DFT results

Calculations on SrSb4O6Br2 (I4/mmm, No. 139) with r²SCAN+D3(BJ) yield a volume of 17.7 Å³ per atom.